DFT results

a free-standing (100) film of 8 cation layers cut from anatase (I41/amd) TiO2 (2×1 cell, with 2 × (3 O replaced by 2 N) on each face per 72 Å² cell) was studied in r²SCAN+rVV10 (remark: not checked against measurements), where its average cation Bader charge in cation layer 1 from the surface (averaged over both surfaces) equals 2.12 e, its average cation Bader charge in cation layer 2 from the surface (averaged over both surfaces) equals 2.27 e, its average cation Bader charge in cation layer 3 from the surface (averaged over both surfaces) equals 2.33 e and its average cation Bader charge in cation layer 4 from the surface (averaged over both surfaces) equals 2.36 e.